{"formula": "interstitial Cl in amorphous In-Zn oxide (In:Zn = 1:2)", "case": "at a site where it rests at charge -1 as a chloride ion, with Cl bonded to Zn at 2.25 Å, Zn at 2.53 Å, In at 2.59 Å, Fermi level at the conduction band minimum, against ½Cl2", "xc": "HISS", "remark": "a learned potential made the glass; not checked against measurements; one site in one model", "formation energy at charge -1 [eV]": -0.79}
{"formula": "thermal ALD of NiSi2 on Si-terminated NiSi2(111) using Ni(iPr-dad)2 followed by SiH3N(CH3)2", "case": "doses: 10 Pa for 2 s then 100 Pa for 10 s, with 5 s purges, iPr-dad: 1,4-diisopropyl-1,4-diazabutadiene", "xc": "a mean-field microkinetic model on r2SCAN+rVV10//rev-vdW-DF2 (worse than guessing on published processes)", "remark": "this model missed its lab check; growth from the precursor alone may be false; the model has no sink for the precursor's carbon, so any that stays limits growth; self-limited growth, with solid C favoured", "net Ni gain per ALD cycle at a substrate temperature of 400 °C [atoms/nm²]": 0.19, "net Si gain per ALD cycle at a substrate temperature of 400 °C [atoms/nm²]": 0.39}
{"formula": "diffusion of the Ni vacancy along the coincidence interface of NiAl(110) with Ta-terminated WC-type TaN(0001)", "case": "matched at 13:20 surface cells, rotated by 16.1°, TaN strained by 1.5% and -0.6%", "xc": "PBEsol", "remark": "the same calculation in r2SCAN missed its lab check; an idealized interface; may depend on the cell's width", "E_seg relative to the same defect in bulk NiAl (negative = bound) [eV]": -0.44}
{"formula": "InGaZnO4 with an amorphous structure", "case": "In atom (bonded to 6 O; 3.47 Å from the defect) at interstitial H (charge -1; as H on metal; nearest metals Zn at 1.7 Å, In at 2.1 Å, Zn at 2.9 Å, Ga at 3.0 Å and In at 3.2 Å)", "xc": "LAK on r2SCAN geometries", "remark": "such values missed their lab check, which had only other elements; a learned potential made the glass; usually not the lowest form at this charge; includes a lasting rearrangement of the glass", "¹¹⁵In quadrupolar coupling constant C_Q [MHz]": -123}
{"formula": "clean amorphous HfO2 surface", "case": "etch step Br2(g) → Br (on 1 Hf) + Br (on 2 Hf and 1 O) (Br2 breaking its Br-Br bond), periodic surface cell, 1.19 nm² in area", "xc": "r2SCAN+rVV10", "remark": "one patch of a glass that a learned potential made", "change in activation energy on including zero-point energy, with the barrier taken from the path's initial configuration [eV]": 0.00, "zero-point contribution to the energy of the transition state above the separated reactants [eV]": 0.01, "zero-point contribution to the reaction energy, referenced to the separated reactants and taken to the product [eV]": 0.02}
{"formula": "hexagonal lanthanum oxide", "case": "Zn_La, spin magnetic moments of 3 and 2 μB in charge states +2 and +1, respectively", "xc": "r2SCAN", "remark": "the same atoms are lower as another defect; the spin is unsure; one charge would lose its carrier to a band; one vibration describes it poorly; the host also self-traps holes; from an extrapolated curve; such barriers missed their lab check, and real ones can be far lower", "ΔE_b for hole capture, q = +1 (classical, from potential energy curves along the configuration coordinate) [eV]": 0.21, "activation barrier for capture of a hole at charge +1, Marcus model [eV]": 0.19}
{"formula": "OH⁻ attack on Si(SiH3)3-H (a cluster representing silicon) with Si–H cleavage in water", "case": "3 additional explicit water molecules, 1 M etchant, associative mechanism", "xc": "ωB97M-V/SMD//B3LYP-D4", "remark": "this method missed its lab check", "ΔG‡ at 25 °C (maximum rise in G from the reactants or any prior minimum) [kJ mol⁻¹]": 76.6, "log10(k_Eyring/s⁻¹) per bond at 25 °C with 1 mol/L etchant": -0.6, "decimal logarithm of the second-order Eyring rate coefficient per bond in dm³ mol⁻¹ s⁻¹ at 25 °C and infinite dilution": -0.6}
{"formula": "gas-phase reaction Zn(OMe)2 + NH3 → Zn(NH2)(OMe) + MeOH", "xc": "r2SCAN-D4//PBE0-D3(BJ)", "remark": "not checked against measurements; the saddle lies below the separated products; the reactants first form a complex; the barrier from the reactants' complex may be much higher", "one-step activation enthalpy at 298 K relative to the separated reactants [kJ mol⁻¹]": -17.5}
{"formula": "*CH3F → *CH3 + *F on t-WSi2(112) (tetragonal phase, Si-terminated)", "xc": "harmonic transition-state theory on rev-vdW-DF2", "remark": "this method missed its lab check on barriers", "log10 of the rate constant of the forward reaction in s⁻¹ at 200 °C": 7.6, "log10 of the rate constant of the forward reaction in s⁻¹ at 300 °C": 8.4, "log10 of the rate constant of the forward reaction in s⁻¹ at 400 °C": 8.9, "log10 k_b (s⁻¹ per site, unit coverages) at 300 °C": -17.3, "log₁₀ of the surface reaction probability per collision from the gas phase at 300 °C": -3.9}
{"formula": "H2O2-mediated Zr–O bond scission in the ZrO2 model cluster Zr(OH)3-OZr(OH)3 in water without cleavage of the etchant's O–O bond", "case": "with 3 more explicit water molecules and 1 mol dm⁻³ etchant, entering group attaches to the metal first, not the most favourable route found", "xc": "r2SCAN-D4/SMD//B3LYP-D4", "remark": "this method missed its lab check; the metal has fewer neighbors than in many solids, so may react far more easily than its film; the metal may hold too few waters; ωB97M-V's barriers on metals are below measured ones; forms with a further bridge, which can be much lower, were left out", "ΔG‡ at 25 °C (maximum rise in G from the reactants or any prior minimum) [kJ mol⁻¹]": 77.9}
{"formula": "Al interstitial in a-TeO2", "case": "for q = +1, averaged over cells with only the lowest-energy site of each counted", "xc": "r2SCAN", "remark": "a learned potential made the glass", "Bader charge of Al [e]": 2.58, "total magnetization [μ_B]": 0}
{"formula": "HCHO adsorbed on α-cristobalite SiO2(101) with 2.4 × 10¹⁴ OSiMe3 and 2.4 × 10¹⁴ OH per cm²", "case": "coverage 0.61 per nm², reacted: C2H5O (with CH3 from the surface, on Si)", "xc": "ωB97M-V//r2SCAN+rVV10", "remark": "not checked against measurements; one of several forms of this termination; other products may be lower", "adsorption energy with surface reaction, referenced to the gas-phase molecule (exothermic negative) [eV]": -2.31}